First-principles data

## Hf4Te3SeH4I4 (R3m)
evGW0@r2SCAN results
calculated bandgap energy: 2.46 eV